Formula & Case & Method & Mixing energy relative to isostructural Nb2SSe3 and Nb2STe3 sheets [meV per atom] \\
\hline
Nb2STe2Se & 2D sheet & GGA-PBEsol & -11.12 \\